Simulation summary

LiNa2CsH4 (Cmcm) was studied in r2SCAN shifted to the HSE06 gap, where its photon energy at which the direct absorption coefficient reaches 1 μm⁻¹ equals 4.20 eV, its computed excess of the optical onset over the energy gap equals 0.04 eV, its photon energy at which the direct absorption coefficient reaches 10 μm⁻¹ equals 5.06 eV, its α_direct at λ = 589 nm equals 0.00 per μm and its ideal solar cell efficiency η (thickness L = 0.5 μm, direct absorption) equals 0.0 %. 6H-carborundum (P6_3mc) was studied in r2SCAN shifted to the HSE06 gap, where its photon energy at which the direct absorption coefficient reaches 1 μm⁻¹ equals 4.63 eV, its computed excess of the optical onset over the energy gap equals 1.72 eV, its photon energy at which the direct absorption coefficient reaches 10 μm⁻¹ equals 5.46 eV, its α_direct at λ = 589 nm equals 0.00 per μm and its ideal solar cell efficiency η (thickness L = 0.5 μm, direct absorption) equals 0.0 %. Within r2SCAN+U+rVV10 shifted to the HSE06 gap, FrKMnCl4 (P21/m) is found to have a photon energy at which the direct absorption coefficient reaches 1 μm⁻¹ of 5.46 eV, a computed excess of the optical onset over the energy gap of 0.26 eV, a photon energy at which the direct absorption coefficient reaches 10 μm⁻¹ of 6.56 eV, an α_direct at λ = 589 nm of 0.00 per μm and an ideal solar cell efficiency η (thickness L = 0.5 μm, direct absorption) of 0.0 %. Within r2SCAN+U shifted to the HSE06 gap, MnAl2Sb2(PO4)6 (P21/c) is found to have a photon energy at which the direct absorption coefficient reaches 1 μm⁻¹ of 4.75 eV, a computed excess of the optical onset over the energy gap of 0.55 eV, a photon energy at which the direct absorption coefficient reaches 10 μm⁻¹ of 6.92 eV, an α_direct at λ = 589 nm of 0.00 per μm and an ideal solar cell efficiency η (thickness L = 0.5 μm, direct absorption) of 0.0 %. CdSmB5O10 (P2_1/c) was studied in r2SCAN shifted to the HSE06 gap (remark: 4f levels left out), where its photon energy at which the direct absorption coefficient reaches 1 μm⁻¹ equals 6.99 eV, its computed excess of the optical onset over the energy gap equals 0.44 eV, its photon energy at which the direct absorption coefficient reaches 10 μm⁻¹ equals 7.67 eV, its α_direct at λ = 589 nm equals 0.00 per μm and its ideal solar cell efficiency η (thickness L = 0.5 μm, direct absorption) equals 0.0 %. PaNaF5 (C2/c) was studied in r2SCAN shifted to the HSE06 gap, where its photon energy at which the direct absorption coefficient reaches 1 μm⁻¹ equals 3.64 eV, its computed excess of the optical onset over the energy gap equals 0.13 eV, its photon energy at which the direct absorption coefficient reaches 10 μm⁻¹ equals 6.14 eV, its α_direct at λ = 589 nm equals 0.00 per μm and its ideal solar cell efficiency η (thickness L = 0.5 μm, direct absorption) equals 0.4 %. CrGeSbO6 (P4_2nm) was studied in r2SCAN+U shifted to the HSE06 gap, where its photon energy at which the direct absorption coefficient reaches 1 μm⁻¹ equals 4.64 eV, its computed excess of the optical onset over the energy gap equals 0.88 eV, its photon energy at which the direct absorption coefficient reaches 10 μm⁻¹ equals 5.45 eV, its α_direct at λ = 589 nm equals 0.00 per μm and its ideal solar cell efficiency η (thickness L = 0.5 μm, direct absorption) equals 0.0 %. PtCaCl6 (C2/c) was studied in r2SCAN+rVV10 shifted to the HSE06 gap, where its photon energy at which the direct absorption coefficient reaches 1 μm⁻¹ equals 3.42 eV, its computed excess of the optical onset over the energy gap equals 0.13 eV, its photon energy at which the direct absorption coefficient reaches 10 μm⁻¹ equals 3.59 eV, its α_direct at λ = 589 nm equals 0.00 per μm and its ideal solar cell efficiency η (thickness L = 0.5 μm, direct absorption) equals 1.7 %. Sc2TeO6 (scandium tellurate) (P4_2/mnm) was studied in r2SCAN shifted to the HSE06 gap, where its photon energy at which the direct absorption coefficient reaches 1 μm⁻¹ equals 4.95 eV, its computed excess of the optical onset over the energy gap equals 0.60 eV, its photon energy at which the direct absorption coefficient reaches 10 μm⁻¹ equals 5.79 eV, its α_direct at λ = 589 nm equals 0.00 per μm and its ideal solar cell efficiency η (thickness L = 0.5 μm, direct absorption) equals 0.0 %. Within r2SCAN+rVV10 shifted to the HSE06 gap, Ge(N2H6)F6·H2O (Pnma) is found to have a photon energy at which the direct absorption coefficient reaches 1 μm⁻¹ of 8.58 eV, a computed excess of the optical onset over the energy gap of 0.42 eV, a photon energy at which the direct absorption coefficient reaches 10 μm⁻¹ of 9.20 eV, an α_direct at λ = 589 nm of 0.00 per μm and an ideal solar cell efficiency η (thickness L = 0.5 μm, direct absorption) of 0.0 %. CsRb2Pb2F7 (C2/m) was studied in r2SCAN shifted to the HSE06 gap, where its photon energy at which the direct absorption coefficient reaches 1 μm⁻¹ equals 4.74 eV, its computed excess of the optical onset over the energy gap equals 0.18 eV, its photon energy at which the direct absorption coefficient reaches 10 μm⁻¹ equals 5.17 eV, its α_direct at λ = 589 nm equals 0.00 per μm and its ideal solar cell efficiency η (thickness L = 0.5 μm, direct absorption) equals 0.0 %. Within r2SCAN shifted to the HSE06 gap, Ca3NCl3 (P2_1/m) is found to have a photon energy at which the direct absorption coefficient reaches 1 μm⁻¹ of 3.80 eV, a computed excess of the optical onset over the energy gap of 0.04 eV, a photon energy at which the direct absorption coefficient reaches 10 μm⁻¹ of 4.11 eV, an α_direct at λ = 589 nm of 0.00 per μm and an ideal solar cell efficiency η (thickness L = 0.5 μm, direct absorption) of 0.3 %.